{"formula": "tetragonal BCdGaO4", "sg": "I-4", "xc": "r2SCAN with the gap of HSE06, with independent particles", "film k at 193 nm": 0.30, "film refractive index at 193 nm": 2.02}
{"formula": "antiperovskite Er3TlC", "sg": "Pm-3m", "xc": "DFT (PBEsol)", "remark": "4f levels left out", "calculated band-gap energy [eV]": 0.00}
{"formula": "CsMgNbO4", "sg": "F-43m", "xc": "r2SCAN meta-GGA", "mean atomic volume [Å^3/atom]": 23.3}
{"formula": "hexagonal BSbZr2", "sg": "P63/mmc", "xc": "r2SCAN meta-GGA", "heat of formation [eV per atom]": -0.77}
{"formula": "BiMg2O2(PO4)", "sg": "Cmcm", "case": "(130) surface", "xc": "r2SCAN meta-GGA", "ionization potential [eV]": 5.48}
{"formula": "tetragonal Ga4Sb2SeSn", "sg": "I-42m", "xc": "r2SCAN meta-GGA", "bulk modulus [GPa]": 51}
{"formula": "ZnTi4N3", "sg": "P63/mmc", "xc": "r2SCAN+DMFT at 600 K with no U on the anions", "∫σ_DMFT(ω)dω/∫σ_band(ω)dω for ħω below 0.5 eV [%]": 96, "daylight transmittance of a 10 nm film of the metal from dynamical mean-field theory [%]": 30, "DMFT solar absorptance of a flat surface [%]": 40.1, "DMFT absorption coefficient at 5000 nm [per μm]": 28.3, "reflectance at a wavelength of 5000 nm from dynamical mean-field theory [%]": 85, "band gap in the paramagnetic state (DMFT optics) [eV]": 0.0}
{"formula": "Sc4CoGe8", "sg": "Pmm2", "xc": "r2SCAN, from the optical spectrum", "plasma frequency ω_p of the free electrons [eV]": 3.78}
{"formula": "NaNbS2", "sg": "P63/mmc", "xc": "r2SCAN meta-GGA", "ρ [g cm⁻³]": 4.19, "E_compound − E_competing phases [meV atom⁻¹]": -55, "atomization energy per atom [eV per atom]": 4.78}
{"formula": "orthorhombic Ag2SeSiTe2 (100)", "sg": "Cmc21", "xc": "r2SCAN meta-GGA", "surface energy [J/m^2]": 0.10}
{"formula": "monoclinic La2Ni2O5", "sg": "C2/c", "xc": "r2SCAN+U", "r2SCAN+U BTE phonon MFP at 50% thermal conductivity accumulation at 300 K [nm]": 20.0, "four-phonon contribution to the total scattering rate of heat-carrying phonons at 300 K (BTE, r2SCAN+U) [%]": 9.6, "ratio of polycrystalline (50 nm grains) to single-crystal lattice thermal conductivity at 300 K in r2SCAN+U [%]": 70.4}
{"formula": "rhombohedral Cd2In3Li3 (11-20)", "sg": "R3m", "xc": "r2SCAN+rVV10", "work function φ [eV]": 4.07}